HSE06+SOC run on Ba2YScS5 [Cmc21], conduction electrons finished: thermopower S with 1e+21 carriers/cm³ at 300 K = -19 μV K⁻¹
r2SCAN+rVV10 run on Rb2Pm2NpS6 [C2/m] (remark: 4f levels left out) finished: calculated Eg (with SOC) = 1.32 eV
DFT (r2SCAN) run on Bi3AuO6 [P2/m], 197Au Mössbauer effect finished: ΔEQ(Au) = 2.01 mm/s, zz component of the Au electric-field-gradient tensor in its principal axis system = 18.6 ×10²¹ V/m², η of the EFG at Au = 0.30
HSE06+SOC run on TeSe [P1], conduction electrons finished: maximum power factor divided by relaxation time at 300 K = 12 ×10¹⁰ W/(m K² s), maximum power factor divided by relaxation time at 600 K = 38 ×10¹⁰ W/(m K² s), maximum power factor divided by relaxation time at 900 K = 65 ×10¹⁰ W/(m K² s)